## amorphous-phase InGaZnO4, In atom (bonded to 5 O; to 6 O without the defect; 2.52 Å from the defect) at an O vacancy holding two H (charge +2; as one H on metal and a hydroxyl; the missing O was bonded to 2 In, 1 Ga and 1 Zn; nearest metals Ga at 2.0 Å, In at 2.2 Å, Zn at 2.5 Å, In at 2.5 Å and Zn at 3.2 Å)
r2SCAN results
remark: such values missed their lab check, which had only other elements; a learned potential made the glass
quadrupole coupling C_Q of ¹¹⁵In: 244 MHz
field-gradient asymmetry η: 0.61